Calculated properties

* HfZr3Ir4As4 in P-43m: AM05 ΔE_f -0.90 eV per atom
* Pb2CdSnTe4 in P4mm: vdW-DF3-opt2 ΔE_f -0.33 eV per atom
* Ta2AlC MAX phase: r2SCAN+SOC ΔE_f -0.62 eV per atom
* AuCuSc2Te4 in I-42m: DFT (r2SCAN) ΔE_f -0.74 eV per atom